Calculated properties

FeTi2O5F (space group I41md) by r2SCAN+U => shear elastic modulus 50 GPa, Young's modulus (Y) 136 GPa
film of InN(0001)B [P63mc] on V2O5(001) [P21/m], lattice match 2 by r2SCAN+rVV10 with HSE06 band edges => valence-band edge of InN above that of V2O5 2.08 eV, conduction-band edge of InN above that of V2O5 -0.0700 eV
NaCl(100) [Fm-3m] deposited on Ba2CaWO6(110) [I4/m] by r2SCAN+rVV10 => interfacial work of separation 0.419 J/m², shortest film–substrate distance 2.45 Å, interfacial dipole energy 0.603 eV
film of KCl(100) [Fm-3m] on BaS(100) [Fm-3m] by r2SCAN+rVV10 with HSE06 band edges => valence-band edge of KCl above that of BaS -2.39 eV, conduction-band edge of KCl above that of BaS 1.14 eV
wolframite-type ZnWO4(010) covered by Re(0001) by r2SCAN+rVV10 => interfacial separation 2.01 Å
Co2MnSi(211) [Fm-3m] deposited on LaCuOS(101) [P4/nmm] by r2SCAN+rVV10 (remark: this method failed a lab check: work of separation) => interfacial work of separation 1.95 J/m²
CaCdHf2O6 (space group P21/m) by DFT-r2SCAN => shear elastic modulus 94 GPa, Young's modulus (Y) 240 GPa
monolayer MoO3 stacked on monolayer HgI2 by r2SCAN+rVV10 with HSE06 band edges (remark: unreliable, as it has next to no gap; this method failed a lab check: barrier for holes) => valence-band edge of HgI2 above that of MoO3 2.75 eV
Os contact to SiGe(110) by DFT-r2SCAN => interfacial energy 1.25 J/m²
Pnma GeSe(001) on R-3m GeSb2Te4(0001) by r2SCAN+rVV10 => interfacial work of separation 0.258 J/m², shortest film–substrate distance 3.22 Å, interfacial dipole energy 0.121 eV
HgF2(110) [Fm-3m] deposited on BaZnF4(110) [Cmc21] by r2SCAN+rVV10 => interfacial work of separation 0.963 J/m², shortest film–substrate distance 1.95 Å, interfacial dipole energy -0.830 eV
TaSb2(001) [C2/m] deposited on ZrO2(11-1) [P21/c] by r2SCAN+rVV10 => shortest film–substrate distance 2.05 Å, interfacial dipole energy -0.128 eV
Ti3P (space group P42/n), (211) slab by DFT-r2SCAN => E_surf 2.21 J/m²
DyCo2SiB (space group P4/mmm) by DFT-r2SCAN => density 8.12 g/cm3, energy relative to the most stable decomposition products 63 meV per atom, total DOS at the Fermi energy 0.41 per eV per atom
alpha-quartz SiO2 (space group P3221), (01-11) slab by DFT-r2SCAN => ionisation energy 8.31 eV; vs experiment: SiO2 (amorphous): ionisation energy 9.4 eV
Ta4CO (space group P-3m1) by DFT-r2SCAN => net magnetization 0.00 μ_B/atom